{"formula": "YPdRhGe2", "sg": "I-4m2", "xc": "LDA", "calculated bandgap energy [eV]": 0.00}
{"formula": "WNbTe4", "sg": "Amm2", "xc": "r2SCAN+rVV10", "atomic volume [Å^3/atom]": 26.5}
{"formula": "NbRu2Zn", "sg": "Fm-3m", "case": "at 10 GPa", "xc": "SCAN", "calculated bandgap energy [eV]": 0.00}
{"formula": "Ag2HfI6", "sg": "R-3", "xc": "rVV10", "formation energy [eV per atom]": -0.91}